Computed values

AlTi4N3 MAX phase | HSE12s | theoretical VBM–CBM gap 0.0 eV [measured: band gap = 0 eV (a metal, no gap)]
C6F4I2 in P21/c, +2% biaxial strain in the (001) plane | rVV10 | theoretical VBM–CBM gap 2.5 eV
Rb2Sn2AsBi in P3m1, on the lattice of Rb2Sn2SbBi | TPSSh (remark: doubtful: the step to a band edge, which was taken from another method's bands, may not hold here) | theoretical VBM–CBM gap 0.4 eV
rhombohedral Sn3CdS3Se in R3m | SCAN0 | theoretical VBM–CBM gap 0.9 eV
rhombohedral OsCsF6 in R-3m | GW (G₀W₀@r2SCAN) | theoretical VBM–CBM gap 5.6 eV
orthorhombic MoV11 in Immm, +1.5% uniaxial deformation along [010], cell otherwise fixed | r2SCAN | theoretical VBM–CBM gap 0.0 eV
Nb2MoAu2 in I4/mmm | LDA | theoretical VBM–CBM gap 0.0 eV
rhombohedral BiInKCs in R3m | LDA | theoretical VBM–CBM gap 0.5 eV
tetragonal K2TeBrCl5 in I4mm, uniaxially strained by -2.4% along [100] | PBEsol | theoretical VBM–CBM gap 2.2 eV
chalcopyrite-type CuPN2, +1.6% (100) biaxial strain | QSGW | theoretical VBM–CBM gap 3.9 eV
Zr3TiO8 in P-43m, at 5 GPa | GW (G₀W₀@PBEsol) | theoretical VBM–CBM gap 5.5 eV
TaMoFe4 in P-3m1, +2.4% biaxial strain in the (0001) plane | TM | theoretical VBM–CBM gap 0.0 eV
monoclinic PtNiTa in C2/m | optPBE-vdW | theoretical VBM–CBM gap 0.0 eV
tetragonal AuUP2 in I4/mmm | HISS | theoretical VBM–CBM gap 0.0 eV
SnSi2O6 in C222, P2 order with 33% unlike pairs | PBEsol+D3(BJ) (remark: doubtful: a label or description may not fit the structure that was computed) | theoretical VBM–CBM gap 2.8 eV
RbKNaP in P63mc | LC-ωPBE | theoretical VBM–CBM gap 5.2 eV
orthorhombic UNa2O4 in Pbam, [100]–[010] shear strain: +1.5% | mTASK | theoretical VBM–CBM gap 2.4 eV
Ti2Cu3 in I4/mmm, +1% biaxial strain in the (001) plane | HSE06 | theoretical VBM–CBM gap 0.0 eV
CsMnBr3 in P63/mmc | HISS (remark: not the ground state) | theoretical VBM–CBM gap 4.4 eV
B5AlP5As in P3m1, +3% uniaxial strain along [11-20], other dimensions held | PBEsol | theoretical VBM–CBM gap 0.0 eV
H-type La2Si2O7, uniaxially strained by +1.5% along [010] | TM | theoretical VBM–CBM gap 4.9 eV
trigonal SnHf2S5Se in P3m1, +1.5% (0001) biaxial strain | r2SCANh | theoretical VBM–CBM gap 1.5 eV
monoclinic SnGe4Te5 in Cm, uniaxially strained by +1% along [100] | PBE0@PBE | theoretical VBM–CBM gap 1.0 eV
VZrS4 in I-4 | HSE06 | theoretical VBM–CBM gap 1.6 eV